| crystal | space group | system | functional | γ_surf [J m⁻²] |
|---|---|---|---|---|
| (100)-oriented monoclinic Ge2AsTe4 surface | C2/m | terminated by a half-occupied layer of As over 2 Te | r2SCAN+rVV10 | 0.25 |
| TbMgCo4 | F-43m | (110) surface, ending in half a plane of Co over TbMgCo2 | DFT-r2SCAN | 1.70 |